Calculated properties

With r²SCAN, we obtain for the (10-1) surface of Ca3WO6 in P21/c (ending in O over O, O and Ca) an E_surf of 1.19 J/m².
Calculations on the (100) surface of AlTiN2 in P4/mmm (ending in half a plane of AlN over TiN) with r²SCAN yield an E_surf of 1.96 J/m².